DFT results

decomposition of *CNC(CH2)NC to *CH2CNC and *CN on CH-modified Ru(0001) (CH coverage 7.9 nm⁻²), lateral cell area: 1.02 nm² by harmonic transition-state theory on optB88-vdW//rev-vdW-DF2 (remark: the same calculation in rev-vdW-DF2 missed its lab check on clean surfaces' barriers; the layer rearranges into a lower form than its reference; the layer has a lower arrangement that the search missed; counts from the reactant's rearranged layer) => log10 of the forward rate constant in s⁻¹ (200 °C) 1.4, log10 of the forward rate constant in s⁻¹ (300 °C) 3.6, log10 of the forward rate constant in s⁻¹ (400 °C) 5.1, log10 of the backward rate constant in s⁻¹ (300 °C, per site at unit coverages) 3.1